[r²SCAN-D4//ωB97X-D3(BJ)] WO + I channel of gas-phase WOI dissociation (remark: not checked against measurements; a ground state's spin is unsure): D_0 = 3.57 eV
[r²SCAN-D4//ωB97X-D3(BJ)] the gas-phase dissociation Ga(OAc)3 → Ga(OAc)2 + OAc (remark: not checked against measurements): D_0 = 4.24 eV
[CCSD(T)//ωB97X-D3(BJ)] MoF2Cl + Cl channel of gas-phase MoF2Cl2 dissociation (remark: not checked against measurements): D_0 = 3.25 eV
[B2GP-PLYP-D3(BJ)//ωB97X-D3(BJ)] GeCl2Br + Br channel of gas-phase GeCl2Br2 dissociation (remark: not checked against measurements): D_0 = 3.15 eV
[ωB97M-V//ωB97X-D3(BJ)] gas-phase dissociation BMe(OEt) → B(OEt) + CH3 (remark: not checked against measurements): D_0 = 2.28 eV
[B2GP-PLYP-D3(BJ)//ωB97X-D3(BJ)] gas-phase dissociation Ru(CO)3(NMe3) → Ru(CO)3 + NMe3 (remark: not checked against measurements): D_0 = 1.81 eV
[CCSD(T)//ωB97X-D3(BJ)] VH + O channel of gas-phase V(O)H dissociation (remark: not checked against measurements; some of this molecule's thresholds have a large triples correction): D_0 = 6.65 eV
[ωB97M-V//ωB97X-D3(BJ)] gas-phase dissociation GaCl2(OPh) → GaCl(OPh) + Cl (remark: not checked against measurements): D_0 = 4.15 eV
[r²SCAN-D4//ωB97X-D3(BJ)] vapor-phase InCl(OH) splitting into neutral InCl and OH fragments (remark: not checked against measurements): D_0 = 1.74 eV
[ωB97M-V//ωB97X-D3(BJ)] gas-phase dissociation Mo(PhEt)(CO)3 → Mo(PhEt)(CO)2 + CO, PhEt: ethylbenzene (remark: not checked against measurements): D_0 = 2.08 eV
[ωB97M-V//ωB97X-D3(BJ)] gas-phase dissociation Hacnac → CH3NHC(CH3)CHCO + CH3, parent molecule: 4-methylamino-3-penten-2-one (remark: not checked against measurements): D_0 = 3.68 eV
[PBE0-D3(BJ)//ωB97X-D3(BJ)] gas-phase dissociation ZrF4(NHMe2) → ZrF3(NHMe2) + F (remark: not checked against measurements): D_0 = 6.60 eV
[B2GP-PLYP-D3(BJ)//ωB97X-D3(BJ)] gas-phase dissociation WF5(SMe) → WF5 + SMe (remark: not checked against measurements): D_0 = 2.49 eV
[B2GP-PLYP-D3(BJ)//ωB97X-D3(BJ)] gas-phase dissociation n-C3F7OCH3 → CH3OCFCF2CF3 + F, parent molecule: heptafluoropropyl methyl ether (remark: not checked against measurements): D_0 = 5.04 eV
[ωB97M-V//ωB97X-D3(BJ)] the gas-phase dissociation CF3Cl → CF3 + Cl (remark: not checked against measurements): D_0 = 3.77 eV
[B2GP-PLYP-D3(BJ)//ωB97X-D3(BJ)] gas-phase dissociation InMe(NMe2)2 → InMe(NMe2) + NMe2 (remark: not checked against measurements): D_0 = 2.50 eV